- Mn5Co6Al (Cmmm), (010) surface: r²SCAN F adsorption energy (r2SCAN) -1.355 eV
- ZrAgCd (P63/mmc), (11-20) surface: r²SCAN F adsorption energy (r2SCAN) -2.347 eV
- rhombohedral Fe<sub>8</sub>Al(10-11) (R-3), slab: large: r²SCAN F adsorption energy (r2SCAN) -1.594 eV
- HfNbGe (Pnma), (210) surface: r²SCAN F adsorption energy (r2SCAN) -2.507 eV
- orthorhombic Ca<sub>2</sub>AgAl(001) (Cmcm), slab: large: r²SCAN F adsorption energy (r2SCAN) -3.105 eV
- hexagonal Zr<sub>2</sub>Fe<sub>3</sub>Si(11-20) (P6<sub>3</sub>/mmc), slab: large: r²SCAN F adsorption energy (r2SCAN) -2.444 eV
- cubic Ti<sub>7</sub>MoN<sub>8</sub>(100) (Fm-3m): r²SCAN F adsorption energy (r2SCAN) -1.735 eV
- ZrTa2C (Cmmm), (100) surface: r²SCAN F adsorption energy (r2SCAN) -2.748 eV
- trigonal Ti<sub>6</sub>O (P-31c): r²SCAN F adsorption energy (r2SCAN) -3.071 eV
- tetragonal Ta<sub>2</sub>NbB<sub>2</sub>(001) (P4/mbm), slab: large: r²SCAN F adsorption energy (r2SCAN) -2.676 eV
- Ti2GeC MAX phase (P63/mmc), (10-10) surface: r²SCAN F adsorption energy (r2SCAN) -1.762 eV
- hexagonal FeCo<sub>3</sub>Ni<sub>3</sub>(0001) (P6<sub>3</sub>/m): r²SCAN F adsorption energy (r2SCAN) -0.78 eV